SrCaTi4O8 (space group Amm2); MACE-MPA-0 (machine-learned potential) (remark: without LO-TO splitting); highest zone-center phonon frequency: 535 cm-1
PbCd3S4 (space group Pm), +2.25% biaxial strain in the (001) plane, other dimensions held; HSE; calculated band gap: 1.62 eV